Simulation summary

Li6Cu8Cd15 (R-3m) by LDA -> magnetization M 0.0 μB per atom
BaPt2Bi2 (I4/mmm) by PBEsol -> volume per atom 27 Å3/atom
Sc3IF8 (P4/mmm) by r2SCAN -> static ε_r 8
CsSnCl3 (R3m) by at 0 K, r2SCAN+rVV10 -> largest clamped electro-optic coefficient 69.07 pm/V, clamped (n³r)_max 655.8 pm/V, maximum clamped EO figure of merit n³r/ε_r (ε_r in the field direction) 23.16 pm/V
PdTl2 (I4/mcm) by r2SCAN+rVV10 -> magnetization M 0.0 μB per atom
AgCuSe (P4/nmm) by r2SCAN+rVV10 -> E_f -0.1 eV per atom
NaNbSi2O7·3H2O (P1) by PBE0 -> calculated E_gap 6.3 eV
Sr2CaPbO4 (Fmm2) by r2SCAN, averaged at 300 K -> average effective mass of holes 0.46 m_0
CsK3Au3 (P63/m) by r2SCAN -> density 5.00 g cm⁻³, decomposition energy ΔE_d (compound minus competing phases) 38 meV/atom, cohesive energy per atom 2.21 eV per atom, density of states at the Fermi level 0.28 per eV per atom
RhSi (Pm-3m) by r2SCAN -> total solar absorptance of a smooth, flat surface 38 %, LSPR quality factor −ε′/ε″ (λ = 800 nm) 0.81, optical reflectivity at a wavelength of 800 nm 68 %, daylight transmittance at a film thickness of 10 nm 41 %, ΔR between polarizations at 800 nm 0 points
wulfenite (PbMoO4) (I41/a) by rev-vdW-DF2 -> magnetization M 0.0 μB per atom
Ba2SrI6 (Immm) by HSE06 -> calculated E_gap 4.3 eV
Re3BeAlSi4 (Cm) by LDA -> TDDFT absorption depth at 30.4 nm 73.8 nm, TDDFT absorption depth at 58.4 nm 11.4 nm, TD-DFT reflectivity R at λ = 30.4 nm 0.34 %, TD-DFT reflectivity R at λ = 58.4 nm 43.9 %
CsPtBr3 (C2/m) by r2SCAN+rVV10 -> magnetization M 0.0 μB per atom
Mg2GaTe2I3 (P3m1) by r2SCAN+rVV10, averaged at 300 K -> average effective mass of holes 1.43 m_0
SnGe2S3 (P3m1) by HSE06 -> calculated direct band gap 2.39 eV
YbSnSb (Cmcm) by BEEF-vdW -> calculated E_gap 0.0 eV
Ba2Ir (Fm-3m) by r2SCAN+rVV10 -> volume per atom 34 Å3/atom
TlLuTe2 (R-3m) by r2SCAN+rVV10 -> wavenumber of the softest optical phonon 43 cm⁻¹, highest zone-centre phonon wavenumber with the longitudinal-optical (LO) correction 159 cm⁻¹, Tl vibrational wavenumber (in phase with its own images) 47 cm⁻¹
ThTi2O6 (C2/m) by HSE06 -> calculated direct band gap 4.96 eV
cubic RbBH4 (F-43m) by HSE06 -> calculated direct band gap 7.41 eV
LaRhC2 (Amm2) by r2SCAN+rVV10 -> volume per atom 15 Å3/atom
RbSb4O6Cl (P6/mmm) by HSE06 -> calculated E_gap 3.8 eV
Sr3Ag4I (R-3m) by r2SCAN+rVV10 -> magnetization M 0.0 μB per atom
Ba2PdCd (Amm2) by r2SCAN -> density 5.68 g cm⁻³, decomposition energy ΔE_d (compound minus competing phases) 28 meV/atom, cohesive energy per atom 2.75 eV per atom, density of states at the Fermi level 0.71 per eV per atom
Na2PtIn (F-43m) by PBE -> E_f -0.2 eV per atom
CaIrB (Cmce) by PBE -> magnetization M 0.0 μB per atom
HgPdCl6 (P-31c) by r2SCAN+rVV10 -> density 4.78 g cm⁻³, decomposition energy ΔE_d (compound minus competing phases) 7 meV/atom, cohesive energy per atom 2.27 eV per atom
Na2CuAs (Cmcm) by r2SCAN+rVV10 -> calculated direct band gap 0.96 eV
Ca2Cu (Pnma) by r2SCAN+rVV10 -> hyperbolic bandwidth 0.00 eV, chroma C* 10, L* value 87, CIELAB red–green component -2, b* 10, smallest principal value of ħω_p 3.21 eV
ScTe (P4/nmm) by anisotropic Eliashberg theory in PBEsol -> superconducting transition temperature from anisotropic Eliashberg theory 0.4 K
TiNF (P21/c) by optB86b-vdW -> volume per atom 10 Å3/atom